DFT results

| Compound | Symmetry | Theory | Result |
|---|---|---|---|
| Ba2AlBiO6 | Fm-3m | SevenNet-0 (machine-learned potential) | min. optical phonon freq. at Γ (imag. as negative) 117.5 cm⁻¹ |
| rhombohedral potassium azide (KN3) | R-3m | mBJ | electron effective mass m* 1.84 m_0 |